Simulation summary

With RPBE//r²SCAN+rVV10, we obtain for the reaction SiH2Cl2(g) → SiH2Cl* + Cl* (dissociative adsorption; SiH2Cl goes to the Ge atom and Cl to the Si atom) at the two atoms of one dimer (bare Si and bare Ge) on hydrogen-passivated (2×1) reconstruction of the silicon (001) surface, outside the reaction site (2.36 nm² cell) (remark: not checked against measurements) a precursor-state adsorption energy before reaction (negative = bound) of 0.13 eV and an E(product) − E(separated reactants) of -1.31 eV. With rev-vdW-DF2//r²SCAN+rVV10, we obtain for the reaction GeH2(g) + H* → GeH3* (insertion in a surface bond) at a surface Si atom on H-passivated Si(110) (1.25 nm² cell) (remark: not checked against measurements) a precursor-state adsorption energy before reaction (negative = bound) of -0.82 eV and an E(product) − E(separated reactants) of -1.90 eV.